DFT results

We ran rSCAN on WRuIr2O8 (P2/m) (remark: doubtful: it includes the strain energy of another functional's geometry) and found that its enthalpy of mixing ΔH_mix from the P2/m end members WRu₃O₈ and WIr₃O₈ is -6.633 meV per atom.
We ran rSCAN on WIrRu₂O₈ (P2/m) (remark: doubtful: it includes the strain energy of another functional's geometry) and found that its enthalpy of mixing ΔH_mix from the P2/m end members WRu₃O₈ and WIr₃O₈ is 0.979 meV per atom.